First-principles data

ZnSnSb2 (space group I-42d), +2.4% biaxial strain in the (001) plane; HSE06; cell volume per atom: 32.4 A^3/atom
MoSiC₂ (space group P3m1); PBEsol; cell volume per atom: 11.4 A^3/atom
NbTa₂N₃ (space group P6̄2c); PBEsol; cell volume per atom: 11.2 A^3/atom
Na₃ClBr₂ (space group P3̄m1), at a pressure of 0.5 GPa; SevenNet-l3i5 (machine-learned potential); cell volume per atom: 25.4 A^3/atom